With MACE-MPA-0 (machine-learned potential), we obtain for La4CuAlO8 (C2/m) (-1.2% biaxial strain in the (010) plane) an average volume per atom of 13.7 Å3/atom.

With revPBE, we obtain for hexagonal ordered Si$_{0.5}$Ge$_{0.5}$ (P6$_3$/mmc, No. 194) an average volume per atom of 18.7 Å3/atom.

With optB88-vdW, we obtain for rhombohedral MoTeSe (R3m, No. 160) (+3% (0001) biaxial strain) an average volume per atom of 25.0 Å3/atom.

With DFT-PBE, we obtain for monoclinic Hf$_2$ZrTi$_3$H$_6$ (Pm, No. 6) (under uniaxial strain of +2.4% in the [001] direction) an average volume per atom of 11.5 Å3/atom.

With DFT (LDA), we obtain for orthorhombic BaCa$_2$Ti$_3$O$_9$ (Cmmm, No. 65) an average volume per atom of 11.5 Å3/atom.

With GFN1-xTB (tight binding), we obtain for orthorhombic ordered AlP$_{0.25}$As$_{0.75}$ (Amm2, No. 38) an average volume per atom of 21.5 Å3/atom.

With r2SCAN+rVV10, we obtain for monoclinic ordered GeS$_{0.25}$Se$_{0.75}$ (Pm, No. 6) (under uniaxial strain of +2% in the [100] direction) an average volume per atom of 23.3 Å3/atom.

With DFT-PBEsol, we obtain for hexagonal Ti$_9$Nb (P$\bar{6}$m2, No. 187) (under uniaxial strain of -1.5% in the [0001] direction) an average volume per atom of 16.7 Å3/atom.